With optB88-vdW//rev-vdW-DF2, we obtain for the reaction HfCpCl* → HfCl* + (Cp)* on Hf/N-terminated HfN(100) (remark: this method puts whole depositions too far uphill) a reaction energy E_rxn, non-interacting separate adsorbates of 1.18 eV.
With optB88-vdW//rev-vdW-DF2, we obtain for SiHCl3* → SiHCl2* + Cl*, Co/Si-terminated CoSi(100), 1.3 iPr-amd nm⁻² precoverage (1.56 nm² cell, iPr-amd: N,N'-diisopropylacetamidinate) (remark: not checked against measurements) a reaction energy E_rxn, non-interacting separate adsorbates of -1.50 eV.